Simulation summary

Q: What does r2SCAN+rVV10 give for C4H7LiO2 in P21/c, monoclinic?
A: The m*_DOS,h is 18 m₀, the valence-band effective DOS at 300 K is 2e+21 per cm³ and the valence-band separation Ev1 − Ev2 is 0.00 eV.